compound & space group & system & method & remark & smallest-magnitude principal value of the ²⁷Al hyperfine tensor [MHz] & ²⁷Al principal hyperfine constant A$_{ii}$ (middle in magnitude) [MHz] & principal ²⁷Al hyperfine coupling of largest magnitude [MHz] \\
\hline
wurtzite AlN & P63mc & B on Al's site next to Zr on Al's site, charge 0, spin 1/2, about C1 symmetry, nucleus: Al with 4 N at 1.85 to 1.90 Å, 3.25 Å from the atom with the most spin & hybrid DFT (HSE06) & the isotropic part lacks core polarization & 29.5 & 29.9 & 35.1 \\
alpha-Al$_{2}$O$_{3}$ & R-3c, #167 & Si$_\text{Al}$–Cl$_\text{O}$, charge -1, spin 1/2, about C1 symmetry, nucleus: Al with 6 O at 1.87 to 2.21 Å, 2.48 Å from the atom with the most spin & hybrid DFT (HSE06) & the isotropic part lacks core polarization & 90.6 & 90.7 & 108 \\